Simulation summary

[GGA-PBEsol] SrSnO3 in Imma, K substituting for Sr, 1 in 6: ΔE_sub = 4.7 eV
[vdW-DF-cx] Nb4V2Mo3 in P-3m1, (11-20) surface, 6.7 Å film: workfunction = 4.3 eV
[GGA-PBEsol] huntite-type Fe3LaB4O12 (remark: not the ground state): highest spin magnetic moment among all atomic sites = 3.942 μB
[TM] In3YTe4 in R-3m, No. 166, V_Te^× (next to 3 In and 3 Y), pure-element reservoirs, 32-atom supercell (remark: doubtful: it includes the strain energy of another functional's geometry): formation energy E_f = 2.9 eV
[SevenNet-l3i5 (machine-learned potential)] Mn3Co4Pt in P-4m2, Ir substituting for Co (site 2 of 3), 1 in 16: ΔE_sub = 0.2 eV
[r²SCAN] Pt3Pd5 in R-3m, neutral Pd vacancy (site 1 of 3), 32-atom cell, Pt-rich: formation energy E_f = 0.9 eV
[HSE06+D3(BJ)] SbAt3 in R-3, No. 148, atomically thin sheet, 3L: computed lowest direct bandgap = 2.000 eV
[r2SCAN+D3(BJ)-ATM] NbCa2N3 in Cmc21, No. 36, C_N (5-fold site), 5.56% C-doped: net spin magnetic moment per cell = 1 μB, highest spin magnetic moment among all atomic sites = 0.472 μB